First-principles data

Compound; Space group; Case; Theory; Result
MnIrCoAl; P4/nmm; +2.4% uniaxial strain along [001], other dimensions held; hybrid DFT (HSE06); "average DOS within approximately ±0.2 eV of the Fermi level 0.421 states/eV per atom; spin polarisation in the vicinity of the Fermi level -29.89 %; largest atomic spin magnetic moment 3.852 Bohr magnetons"
NbNi2Al3; P4/mmm; -; DFT (LDA); average DOS within approximately ±0.2 eV of the Fermi level 0.388 states/eV per atom